Calculated properties

HfTiVN3 (P3m1) (+1.6% (10-10) biaxial strain) was studied in DFT-r2SCAN, where its c-axis lattice parameter equals 7.453 angstrom, its crystallographic density D_x equals 8.693 g/cm³, its mean nearest-neighbour distance equals 2.134 angstrom, its min. V–1NN distance equals 2.100 angstrom, its longest V bond length in the first coordination shell equals 2.168 angstrom and its out-of-plane strain normal to (10-10) equals -1.076 %.

Within DFT-PBEsol, Fe6CoPdNi2 (P4mm) (ε_[100] = -3%, uniaxial) is found to have a c-axis lattice parameter of 17.41 angstrom, a crystallographic density D_x of 8.989 g/cm³, a mean nearest-neighbour distance of 2.472 angstrom, a min. Co–1NN distance of 2.402 angstrom, a longest Co bond length in the first coordination shell of 2.561 angstrom and a mean transverse strain ε_trans of 1.571 %.

Within DFT-PBE, Sr3TiMoO7 (I4mm) (+3% biaxial strain in the (100) plane) is found to have a c-axis lattice parameter of 21.39 angstrom, a crystallographic density D_x of 5.116 g/cm³, a mean nearest-neighbour distance of 2.159 angstrom, a min. O–1NN distance of 1.940 angstrom, a longest O bond length in the first coordination shell of 2.131 angstrom and an out-of-plane strain normal to (100) of -1.488 %.

ZnO (P63/mmc) was studied in PBE+D3(BJ) (remark: doubtful), where its c-axis lattice parameter equals 6.041 angstrom.

Pb2MoWO8 (I-4) (ε_[110] = -1%, uniaxial) was studied in DFT-PBEsol, where its c-axis lattice parameter equals 11.98 angstrom, its crystallographic density D_x equals 7.734 g/cm³, its mean nearest-neighbour distance equals 1.922 angstrom, its min. Pb–1NN distance equals 2.583 angstrom, its longest Pb bond length in the first coordination shell equals 2.629 angstrom and its mean transverse strain ε_trans equals 0.339 %. When unstrained PbMo0.5W0.5O4 (alloy, tungstenian wulfenite (chillagite), I41/a) is measured, the density is 7.5 g/cm³ (single crystal, natural mineral, specific gravity, W:Mo about 1:1).

Within rev-vdW-DF2, GeTiO3 (R-3) (-2% (0001) biaxial strain) (remark: doubtful) is found to have a c-axis lattice parameter of 19.85 angstrom and an out-of-plane strain normal to (0001) of 1.702 %.

VW4Si10 (I4/mmm) (-1% (100) biaxial strain) was studied in DFT-PBE, where its c-axis lattice parameter equals 38.90 angstrom, its crystallographic density D_x equals 8.857 g/cm³, its mean nearest-neighbour distance equals 2.566 angstrom, its min. Si–1NN distance equals 2.462 angstrom, its longest Si bond length in the first coordination shell equals 2.640 angstrom and its out-of-plane strain normal to (100) equals 0.701 %.

Within DFT-PBE, FeIr2Ni4Ge (P4/mmm) (-1.5% (100) biaxial strain) is found to have a c-axis lattice parameter of 3.705 angstrom, a crystallographic density D_x of 12.73 g/cm³, a mean nearest-neighbour distance of 2.505 angstrom, a min. Fe–1NN distance of 2.530 angstrom, a longest Fe bond length in the first coordination shell of 2.600 angstrom and an out-of-plane strain normal to (100) of 1.215 %.

Sr2ZrTiO6 (I4/m) (-3% (110) biaxial strain) was studied in DFT-PBE, where its c-axis lattice parameter equals 7.912 angstrom, its crystallographic density D_x equals 5.388 g/cm³, its mean nearest-neighbour distance equals 2.084 angstrom, its min. Zr–1NN distance equals 2.039 angstrom, its longest Zr bond length in the first coordination shell equals 2.124 angstrom and its out-of-plane strain normal to (110) equals 2.077 %.

WS3 (P4/nmm) was studied in DFT-PBE (remark: doubtful), where its c-axis lattice parameter equals 6.518 angstrom.

In2GaP2As (P3m1) (+1% (10-10) biaxial strain) was studied in DFT-PBEsol, where its c-axis lattice parameter equals 10.21 angstrom, its crystallographic density D_x equals 4.862 g/cm³, its mean nearest-neighbour distance equals 2.499 angstrom, its min. As–1NN distance equals 2.461 angstrom, its longest As bond length in the first coordination shell equals 2.581 angstrom and its out-of-plane strain normal to (10-10) equals -0.754 %.

rutile IrO2 (ε_[100] = -2.4%, uniaxial) was studied in DFT-PBE, where its c-axis lattice parameter equals 3.195 angstrom, its crystallographic density D_x equals 11.38 g/cm³, its mean nearest-neighbour distance equals 1.978 angstrom, its min. O–1NN distance equals 1.978 angstrom, its longest O bond length in the first coordination shell equals 2.013 angstrom and its mean transverse strain ε_trans equals 0.988 %. As measured, unstrained IrO2 (P42/mnm) has a density of 11.7 g/cm³. As measured, unstrained IrO2 (tetragonal, P42/mnm) has a = 4.498, c = 3.154 Å.